formula	method	remark	d_min(adatom–Cu) at the lowest-energy adsorption site [Å]	vertical distance above the outermost atom of the clean surface, at the minimum-energy site [Å]	Bader charge in the most favourable adsorption site [e]	adatom spin moment magnitude (Hirshfeld) at the preferred adsorption site [μB]
isolated Co adatom on Cu(111) whose top layer contains Al at a fraction of 1/4	r2SCAN+rVV10	the added element's arrangement is assumed	2.36	1.68	0.21	2.10